## Rb2LiAlF6 (P-3m1), -3% biaxial strain in the (11-20) plane
DFT-PBEsol results
lowest zone-centre optic mode frequency (negative when imaginary): 52.23 cm^-1

## Hg3Se4Te2Zn3 (Cm), 1 GPa
DFT (r2SCAN) results
lowest zone-centre optic mode frequency (negative when imaginary): 15.55 cm^-1

## intermetallic Y2RhAgAl4 (Amm2)
PET-OMAD-S (machine-learned potential) results
cell volume per atom: 18.7 Å³/atom

## K3Rb3S2Se3Te (R3), +1.5% [1-100] uniaxial strain, lateral dimensions fixed
DFT (r2SCAN) results
remark: without LO-TO splitting
highest phonon wavenumber at q = 0 (without LO–TO splitting): 359 cm^-1